Formula  Symmetry  System  Theory  Result
monoclinic C3H5N5  P21/c  at 4 gigapascals  PBEsol+D3(BJ)  computed minimum direct energy gap 3.332 eV
trigonal Cs3H2F  P-3m1  -  PBE0  computed minimum direct energy gap 4.639 eV; median of the energy distribution of optical transitions 12.68 eV